Computed values

Ge₂SiN₄ in P2₁/m, no. 11 (+1% uniaxial strain along [001]) was studied in PBE, where its unit-cell parameter a equals 7.938 Å, its lattice parameter b equals 3.044 Å, its c equals 8.055 Å, its density equals 4.517 g/cm3, its mean distance to the closest neighbouring atom equals 1.791 Å and its shortest Ge–neighbor distance in the first coordination shell equals 1.843 Å.
zinc-blende GaN in F-43m (+2.4% biaxial strain in the (110) plane, other dimensions held) was studied in PET-OMat-S (machine-learned potential), where its wavenumber of the lowest-lying optical phonon at the Brillouin zone centre (negative if imaginary) equals 465.2 cm⁻¹.
LaRbO2 in R-3m (at 10 GPa) was studied in PBEsol (remark: without LO-TO splitting), where its highest phonon wavenumber at q = 0 (without LO–TO splitting) equals 518 cm⁻¹.
Within PBEsol, La3YO6 in P3m1 is found to have a calculated bandgap energy of 3.85 eV.